First-principles data

* tetragonal Ba2Ge2MnOS6 (space group P-42_1m): DFT (r2SCAN) largest local moment 4.21 μ_B, saturation magnetization 0.00 T, energy advantage of parallel spin alignment over the best alternative arrangement -10.6 meV per magnetic atom
* orthorhombic CuGaTm (space group Imm2), temperature: 1200: PET-OMat, by classical dynamics mean linear thermal expansion coefficient from 300 to 1200 K by molecular dynamics with a universal interatomic potential 19.0 ×10⁻⁶ K⁻¹
* CdBeTe2 (space group Pna21): r2SCAN+rVV10 B_0 51 GPa
* hexagonal In3Rh2Ti3 (11-21) (space group P-62m): DFT (r2SCAN) surface energy γ 1.47 J/m²
* A15 niobium-germanium: DFT (r2SCAN) (remark: the magnetic order is undecided) largest local moment 0.09 μ_B, saturation magnetization 0.09 T, unsigned degree of spin polarisation at E_F 9 %, energy advantage of parallel spin alignment over the best alternative arrangement 1 meV per magnetic atom
* triclinic silver ditungstate (space group P-1): hybrid DFT (HSE06) formation energy -1.59 eV atom⁻¹
* rhombohedral F3LiMg (space group R3c): DFT (r2SCAN) formation energy -3.56 eV atom⁻¹
* Be2SnGeP4 (space group I-4): DD-r2SCANH with spin-orbit coupling E_g^dir − E_g (DD-r2SCANH) 0.27 eV
* monoclinic Cu2Se2SnTe2Zn (100) (space group C2): DFT (r2SCAN) ionization potential 4.84 eV
* orthorhombic GaSiTi (space group Cmcm): DFT (LDA) G-modulus 97 GPa, Young's modulus 234 GPa
* tetragonal B2Nb2Ru (space group P4/mnc), H interstitial: revTPSS E_b of one added H atom -0.11 eV, partial atomic volume of a single added H atom 1.9 Å^3, total magnetic moment of the cell with one extra H atom relative to the pristine cell 0.00 μ_B
* NaMo3Te3 (space group P63/m): DFT (r2SCAN) volumetric mass density 6.54 g/cm³, E_hull (compound itself excluded from the hull) -59 meV/atom, E_coh 4.04 eV atom⁻¹
* tetragonal ErGe2Ni2 (space group I4/mmm): DFT (r2SCAN) volumetric mass density 9.15 g/cm³, E_hull (compound itself excluded from the hull) -38 meV/atom, D(E_F) 0.60 per eV per atom
* tetragonal Bi2SnZn (105) (space group I-42d): r2SCAN+rVV10 surface energy γ 0.60 J/m²
* half-Heusler ScPdSb (space group F-43m), (100) surface: DFT (r2SCAN) E_vac − E_F 3.67 eV
* monoclinic FeNbSe3 (space group P2_1/m): hybrid DFT (HSE06) calculated bandgap 0.00 eV
* orthorhombic ordered TiGe0.5Si1.5 (space group Pmmn), dilute solid solution of molybdenum: DFT (r2SCAN) enthalpy of solution of Mo substituting for Ti -0.18 eV, enthalpy of solution of Mo substituting for Ti at the solubility limit 1.13 eV, relaxation volume of Mo on the Ti site -1.3 Å^3
* trigonal As2Bi4Se3 (space group P-3m1): r2SCAN+rVV10 formation energy -0.24 eV atom⁻¹
* triclinic Ga3N20O56W (space group P1): DFT (r2SCAN) cell volume per atom 13.3 A^3/atom
* monoclinic uranyl divanadate (10-2) (space group P2_1/c): band alignment (HSE06, as a correction to r2SCAN) (remark: about 1.0 eV less on a face of like energy) HSE06 conduction band offset relative to GaN -1.04 eV, minimum carrier injection barrier from GaN at the lowest-energy surface in HSE06 -1.04 eV
* orthorhombic AgBHg2S4 (space group Pmn2_1): hybrid DFT (HSE06) formation energy E_f of the most favorable swap defect between two different elements 0.26 eV
* trigonal CNTi6 (space group P-31c): DFT (r2SCAN) specific surface energy of the easiest face in its most favourable termination 2.11 J/m², WF of the most easily formed facet in its most stable termination 3.98 eV
* orthorhombic Al5Sb3Te3 (space group P222_1): hybrid DFT (HSE06) calculated smallest valence-to-conduction band separation at the same k-point 1.63 eV, calculated fundamental gap including spin–orbit effects 1.46 eV
* cubic lanthanum stannate (space group Fd-3m): DFT (r2SCAN) R(58.4 nm) from TDDFT 4.9 %, R(30.4 nm) from TDDFT 1.24 %, TD-DFT optical penetration depth δ_p at λ = 58.4 nm 10.1 nm, TD-DFT optical penetration depth δ_p at λ = 30.4 nm 17.9 nm